Calculated properties

[rev-vdW-DF2//r²SCAN+rVV10] clean InP(110) surface after uptake of 2.7 Cl atoms/nm², reaction Cl(g) → Cl(surface), 1.47 nm² cell (remark: r2SCAN+rVV10 missed its lab check on metals; a rebuilt layer, which a real surface needn't reach): mean energy change of the reaction on going from zero to this coverage = -3.14 eV
[RPBE//rev-vdW-DF2] surface reaction NH(ads) → H(ads) + N(ads) on Ni(111) (remark: not checked against measurements): ΔrE for separately adsorbed species = 0.35 eV
[LC-ωPBE-D3(BJ)/SMD//B3LYP-D4] the aqueous cleavage of the Si-Cl bond of Si(SiH3)3-Cl (a cluster model of silicon after a halogen's etch) by HF, 3 further explicit waters, etchant at 1 mol/L, associative path (remark: this method missed its lab check; the change with temperature is unreliable; rough, as its top isn't a saddle; a lower path may exist): log10 of the pseudo-first-order Eyring rate constant per bond in s⁻¹ at 80 °C and 1 mol/L etchant = 1.5
[PBE0-D3(BJ)//ωB97X-D3(BJ)] the gas-phase dissociative ionization e⁻ + Cr(acac)2 → Cr(acac) + acac⁺ (rearranged) + 2 e⁻, acac: acetylacetonato (remark: not checked against measurements): thermodynamic threshold (T = 0 K) = 13.69 eV
[transition-state theory on rev-vdW-DF2//r²SCAN+rVV10] AlN(10-10) surface terminated by one NH2 per top-layer Al and one H per top-layer N, reaction N-H* + SiH(NMe2)3 → N-SiH(NMe2)2* + HNMe2 (first ligand exchange), 0.93 nm² cell (remark: r2SCAN+rVV10 missed its lab check on barriers; other bonds change too): log10[k(100 °C)/s⁻¹], starting from the adsorbed state = -4.3, log10[k(200 °C)/s⁻¹], starting from the adsorbed state = -0.8, log10[k(300 °C)/s⁻¹], starting from the adsorbed state = 1.4, log10[k(400 °C)/s⁻¹], starting from the adsorbed state = 3.0
[r²SCAN+rVV10] I-covered Ag(111) at a coverage of 4.6 I atoms/nm², starting from the clean surface, 0.86 nm² cell: back bonds broken per computational cell = 0.0
[rev-vdW-DF2] OH adsorbed on the Cu (111) facet: shortest O-Cu distance (adsorbate O, surface Cu) = 2.02 Å, O–H bond length in the adsorbate = 0.97 Å
[HSE06] H at an interstitial site near the interface between (0001)-oriented 4H-SiC and its Al2O3 overlayer, 2.0 Å into the amorphous Al2O3 from interface 1, the Si face, (0001), of 4H-SiC against Al2O3, bonded to 1 O at charge +1, bonded to 2 Al at charge -1 (remark: one site in one model; this method missed its lab check): trap energy ET − EV for the +1/-1 transition, with EV of 4H-SiC = 2.41 eV, ε(+1/-1) relative to the conduction band minimum of 4H-SiC, measured downward = 0.72 eV, thermodynamic transition level ε(+1/-1) relative to the valence band maximum of amorphous Al2O3 = 4.21 eV, energy from the +1/-1 transition level up to the amorphous Al2O3 CBM = 1.23 eV
[r2SCAN] amorphous In-Zn-O with In:Zn = 1:3, O atom (bonded to 4 Zn; 3.68 Å from the defect) at an O vacancy holding two H (charge +2; as one H on metal and a hydroxyl; the missing O was bonded to 2 In and 2 Zn; nearest metals Zn at 1.8 Å, Zn at 2.3 Å, In at 2.5 Å, In at 2.6 Å and Zn at 2.8 Å) (remark: such values missed their lab check; a learned potential made the glass): oxygen-17 quadrupolar coupling C_Q = 1.59 MHz, asymmetry parameter η of the electric field gradient tensor = 0.34
[HSE06] Pca2_1 ZrO2:(La,Ga) with 6.25% La and 6.25% Ga on the cation sublattice and 3.12% charge-compensating V_O on the O sublattice, stress-free, one quasi-random Zr28La2Ga2O62 cell, single domain, axis 1 the long one and 3 along the polarization as counted from fluorite (remark: not checked against measurements; the polar phase is strongly distorted): elastic stiffness coefficient c11 (Voigt notation) = 256 GPa, elastic stiffness coefficient c22 (Voigt notation) = 361 GPa, elastic stiffness coefficient c33 (Voigt notation) = 362 GPa, elastic stiffness coefficient c23 (Voigt notation) = 126 GPa, elastic stiffness coefficient c13 (Voigt notation) = 80 GPa, elastic stiffness coefficient c12 (Voigt notation) = 105 GPa
[vdW-DF2] SiH2Cl2 adsorbed on Mo(110), with half a layer of O in threefold hollows (2×1), coverage 0.89 per nm², intact (remark: not checked against measurements; at best metastable, as a reacted form is lower in r2SCAN+rVV10): E_ads (negative for stable adsorption) = -0.43 eV
[RPBE-D3//r²SCAN+rVV10] AlMe3 adsorbed on α-quartz SiO2(0001) with 9.7 F per nm², coverage 0.70 per nm², intact (remark: not checked against measurements; at best metastable, as a reacted form is lower in r2SCAN+rVV10): ΔE_ads relative to ½ Al2(CH3)6(g) = 0.08 eV
[a mean-field microkinetic model on r²SCAN+rVV10//rev-vdW-DF2 (worse than guessing on published processes)] thermal ALD of Ni2Si on Ni-terminated δ-Ni2Si(100) (axes b < a < c) from Ni(tmeda)Cl2, then SiH3N(CH3)2, doses: 10 Pa for 2 s then 100 Pa for 10 s, with 5 s purges, tmeda: tetramethylethylenediamine (remark: this model missed its lab check; growth from the precursor alone may be false; the model has no sink for the precursor's carbon, so any that stays limits growth; some by-products' volatility is assumed; the precursor may be bound too weakly, as this method favours another spin; saturation is unsure, as dense layers rebuild the surface; no growth of Ni2Si, with solid C favoured; that may be false, as this functional puts deposition too far uphill): net areal density of Ni atoms added per cycle at 100 °C = 0.00 atoms/nm², net areal density of Si atoms added per cycle at 100 °C = 0.00 atoms/nm²
[HSE06] H_i defect in amorphous In-Ga-Zn oxide, cation ratio In:Ga:Zn = 4:1:1 (remark: a learned potential made the glass; not checked against measurements; in r2SCAN it would probably ionise first at some sites): SD over sites of the lowest one-hop barrier, H moving among the metal atoms, q = -1 = 0.37 eV
[harmonic transition-state theory on optB88-vdW//rev-vdW-DF2] reaction Ru(cymene)(chd)* + O* → Ru(cymene)* + cyclo[CH(O)CH2CH2CHCHCH]* on Ru(10-15), chd: 1,3-cyclohexadiene, cymene: p-cymene (remark: the same calculation in rev-vdW-DF2 missed its lab check on barriers; the barrier may be far too high, as the path may not begin at the reactant's lowest pose): common logarithm of the rate constant of the forward reaction in s⁻¹ per site, at 200 °C and unit coverages = -15.6, common logarithm of the rate constant of the forward reaction in s⁻¹ per site, at 300 °C and unit coverages = -10.5, common logarithm of the rate constant of the forward reaction in s⁻¹ per site, at 400 °C and unit coverages = -6.9, log10 of the site-normalized backward rate constant in s⁻¹ at unit coverages, 300 °C = -4.8
[r²SCAN+rVV10] P42/nmc tetragonal Hf0.5Zr0.5O2 containing 6.25% silicon on the metal sites, clamped to the polar phase's (111) plane at +1% biaxial strain, in its own lowest orientation, one quasi-random Hf15Zr15Si2O64 cell (remark: the tetragonal cell is distorted, and is tetragonal only on average): effective coordination number of silicon = 4.0, mean bond length at Si sites = 1.668 Å, effective coordination number of hafnium = 6.2, mean bond length at Hf sites = 2.109 Å, effective coordination number of zirconium = 6.6, mean bond length at Zr sites = 2.145 Å
[BEEF-vdW on rescaled rev-vdW-DF2 geometries] I_Si in MoSi2(112) (tetragonal phase, Si termination, depth 0.5 Å), I relaxes off the site (remark: the same calculation in rev-vdW-DF2 missed its lab check on pure metals): E_sub (I from HI(g) − ½H2(g), Si to Si(s)) = -0.52 eV, segregation energy ΔE_seg referenced to a like site 4.4 Å beneath the surface (negative values favour this site) = -4.56 eV
[HSE06-D3(BJ)//r²SCAN+rVV10 with a ωB97M-V cluster correction] strained Si0.75Ge0.25(001)-(2×1):H, lattice-matched in plane to Si (−1.0%), with the reaction site excluded from the H coverage, reaction Ge2H6(g) → GeH3* + GeH3* (dissociative adsorption) at the two atoms of one dimer (bare Ge and bare Ge), 2.36 nm² cell (remark: not checked against measurements; one random arrangement of the alloy; other bonds change too; the product isn't quite the equation's): energy change on going from the separated reactants to the product = -0.83 eV
[B3LYP-D4/C-PCM] third transition state in the aqueous cleavage of the Ta-O bond of TaO(OH)2-OTaO(OH)2 (a cluster model of Ta2O5) by HF with H3O⁺, 3 further explicit waters, etchant at 1 mol/L, its parts already together, a path on which the metal first binds the new group; at this point: Ta-O breaks: tantalum–oxygen separation along the bond to the leaving group = 3.164 Å, imaginary frequency magnitude = 81 cm⁻¹
[RPBE + defect scattering theory] scandium monosilicide (ScSi) in Cmcm, N_i (remark: not checked against measurements): isotropic average of the dilute-limit defect resistivity per at.% = 32.1 μΩ cm per at.%
[HISS + transition-state theory with a kT/h prefactor] oxygen atom at a regular site near the amorphous Al2O3/amorphous InGaZn4O7 interface, 1.9 Å into the amorphous Al2O3 from interface 1, total charge +1, reaction: O-H → H on another O, sought towards the channel's middle (remark: one path at one site in one model; the products have a lower arrangement; not checked against measurements): log10 kr (s⁻¹, ZPE-corrected, T = 125 °C) = 4.6, log10 kr (s⁻¹, ZPE-corrected, T = 400 °C) = 8.3
[r²SCAN molecular dynamics] gallium(III) arsenide (GaAs) in F-43m, As recoil, bonded to 4 Ga, 144-atom cell at 0 K, kicked about 3° off [111], 68° from pointing at a bonded neighbour, on a line that passes 2.1 Å from the Ga atom 4.2 Å ahead, one trajectory after a recoil of 11.9 eV: excess potential energy over the defect-free crystal at t = 59.28 fs = 8.73 eV, excess potential energy over the defect-free crystal at t = 95.11 fs = 9.60 eV, excess potential energy over the defect-free crystal at t = 140.11 fs = 10.29 eV, excess potential energy over the defect-free crystal at t = 200.11 fs = 10.27 eV, excess potential energy over the defect-free crystal at t = 305.11 fs = 9.82 eV, excess potential energy over the defect-free crystal at t = 455.11 fs = 8.64 eV
[PBE0-D3(BJ)] gas-phase reaction SnH3(SiMe3) → SnH3 + SiMe3: d_reactant(Sn-Si), leaving ligand = 2.573 Å, summed Wiberg-Mayer bond order to the departing ligand = 0.92, relaxed force constant of the cleaved bond, before cleavage = 133 N/m, QTAIM charge of the leaving ligand in the reactant = 0.09 e, vertical bond dissociation energy, electronic energy only = 289 kJ/mol
[r²SCAN with spin–orbit coupling + Boltzmann transport with a constant mean free path] CaRu2P2 in I4/mmm, r2SCAN structure (remark: the same calculation in r2SCAN missed its lab check): 295 K Hall concentration (unsigned, from the mean Hall coefficient) = 17.1 ×10²² cm⁻³, Hall mobility per nm of mean free path at 295 K = 0.196 cm2/V·s
[TASK] L12 zirconium trialuminide (remark: not checked against measurements): ρλ at constant λ = 10.2 ×10⁻¹⁶ Ω m²
[ωB97M-V/SMD//B3LYP-D4] aqueous Sn(OH)3-OSn(OH)3 + HCl reaction (Sn–O cleavage, SnO2 cluster model), 3 further explicit waters, etchant at 1 mol/L, its parts already together, a path on which the metal first binds the new group (remark: this method missed its lab check; the metal has fewer neighbors than in many solids, so may react far more easily than its film; the metal may hold too few waters; ωB97M-V's barriers on metals are below measured ones; forms with a further bridge, which can be much lower, were left out): gas-phase electronic component of the free-energy barrier at 25 °C = 17.9 kJ/mol, continuum solvation correction ΔΔG_solv to the free-energy barrier at 25 °C = 23.8 kJ/mol, ZPE correction to the activation free energy at 25 °C = 1.9 kJ/mol, thermal enthalpy term ΔH‡_therm of the Gibbs energy of activation at 25 °C = -2.7 kJ/mol, entropy correction (-TΔS) to the Gibbs activation energy at 25 °C = 5.5 kJ/mol
[r²SCAN+rVV10] B-substituted wurtzite AlN (16.7% cation-site substitution), (0001) film at -1% biaxial strain, one quasi-random Al40B8N48 cell (remark: not checked against measurements): longitudinal wave velocity along the c axis at constant electric displacement = 11.19 km/s
[LDA on PBEsol geometries] scandium trialuminide (Al3Sc) in Pm-3m, hydrogen atoms inserted at random interstitial positions, 5.8 per 100 lattice sites, begun on the site that a learned potential chose (remark: the interstitials may not be on their most stable site): N(EF) = 0.34 states/(eV atom)
[DD-RSH-CAM] wurtzite beryllia, Hf_Be: shortest Hf–O bond length, q = -1 = 2.01 Å, off-centre displacement of the Hf atom at charge -1 = 0.55 Å, shortest Hf–O bond length, q = -3 = 1.97 Å, off-centre displacement of the Hf atom at charge -3 = 0.40 Å, shortest Hf–O bond length, q = -4 = 2.00 Å, off-centre displacement of the Hf atom at charge -4 = 0.40 Å
[r²SCAN+rVV10] (111) rs-MgO/rs-BeO SL, 5 and 1 cation planes in turn, stress-free, space group C2/m (remark: not checked against measurements): calculated energy band gap = 5.8 eV
[r2SCAN] F-doped Σ11 (113)[1-10] symmetric tilt grain boundary in fcc Rh, one solute atom per 0.84 nm² (remark: not checked against measurements): ΔE_seg,FS from substitutional bulk Rh, minimum-energy site on either fracture surface, negative if bound = -4.25 eV
[HSE06] amorphous SiO2 capped with amorphous Al2O3, O atom (bonded to 1 Si at 1.61 Å and 1 Al at 1.72 Å with an angle of 122°; 4.0 Å from the defect's centre; 0.8 Å into the amorphous SiO2 from the interface) at interstitial H (charge -1; 0.3 Å into the amorphous SiO2 from the interface) in a stack (remark: one small model of the interface; includes a wider rearrangement of the stack; atoms move off their sites): ground-state IAO charge of O = -0.94 e